Computed values

MoB (I41/amd), (001) surface by RPBE => E_ads(O) from RPBE -0.29 eV
SrSnSiO5 (C2/c) by PBEsol, fully quasi-harmonic => fully quasi-harmonic average linear thermal expansivity at 300 K using the PBEsol functional 4.9 ×10⁻⁶ K⁻¹